Simulation summary

Formula	Case	Functional	Remark	ΔG of reaction (25 °C) [kJ mol⁻¹]
conversion of H₂O and GeH(OH)₂(GeH₃) to GeH₄ and GeH(OH)₃ in an aqueous medium	undissociated solutes at 1 mol L⁻¹ in pure water, no explicit solvent molecules	r2SCAN-D4/SMD//B3LYP-D4	checked against only a few measurements	-20.6